Computed values

epsilon-nickel nitride, substitutional tin impurity at the nickel site, 1/18 substitution
functional: BEEF-vdW
remark: doubtful: it includes the strain energy of another functional's geometry
substitution energy: 1.4 eV

cubic Nb15Rh [No. 221], substitutional scandium impurity at the niobium site (site 4 of 4), 1/30 substitution
functional: DFT-PBEsol
substitution energy: 0.6 eV